{"compound": "Mg1 N5 O2 P3 Sr1", "space_group": "P2₁/c, monoclinic", "system": "strontium vacancy defect (v_{Sr}), in the growth limit that most favours this defect", "method": "r2SCAN with HSE06 band edges", "defect formation energy at the valence band maximum (q = +2) [eV]": 4.84, "defect formation energy at the valence band maximum (q = -1) [eV]": 5.65, "defect formation energy at the valence band maximum (q = -2) [eV]": 7.20}
{"compound": "Ge1 Si7 Ti4", "space_group": "I2₁2₁2₁, orthorhombic", "system": "dilute Ga impurity", "method": "r²SCAN", "remark": "it replaces Ge", "solution energy referenced to the solute chemical potential at saturation [eV]": 0.15, "ΔV [Å³ per solute atom]": 0.9}
{"compound": "Ba1 O4 Sr1(1 0 0) surface", "space_group": "C2/m, monoclinic", "system": "terminated by 2 O over BaSr", "method": "r²SCAN", "computed surface band gap [eV]": 3.50}
{"compound": "α-Bi(011̄2) surface", "system": "terminated by Bi over Bi", "method": "r2SCAN+rVV10", "electron work function [eV]": 4.10, "measured": "Bi (R-3m): work function = 4.32 eV (mean of literature values)"}
{"compound": "Bi3 La1 Te6", "space_group": "P2₁/m, monoclinic", "system": "bismuth-on-lanthanum antisite defect (Bi_{La}), in the growth limit that most favours this defect", "method": "r2SCAN+rVV10 with HSE06 band edges", "remark": "further charges may be stable", "defect formation energy at the valence band maximum (q = +2) [eV]": 0.70, "defect formation energy at the valence band maximum (q = 0) [eV]": 0.24}
{"compound": "Li2O", "space_group": "Fm-3m", "system": "(111) surface, ending in Li over O, from the bulk band edges", "method": "HSE06", "conduction band minimum below the vacuum level [eV]": -1.88}
{"compound": "Ac1 Bi3 S6", "space_group": "P2₁/m, monoclinic", "system": "hydrogen at an interstitial site (Hᵢ)", "method": "r2SCAN+rVV10 with HSE06 band edges", "transition level (1+/1-) above Ev [eV]": 1.58, "transition level (1+/1-) below Ec [eV]": 0.46}
{"compound": "At3 Sr1", "space_group": "P2₁/m, monoclinic", "method": "r2SCAN+rVV10", "E_exf [meV/Å^2]": 15.3, "exfoliation energy [meV per atom]": 60, "monolayer density of states at the Fermi level [per eV per atom]": 0.11, "single-layer work function Φ [eV]": 5.12, "overall nucleus-to-nucleus thickness of the 2D sheet [angstrom]": 7.67}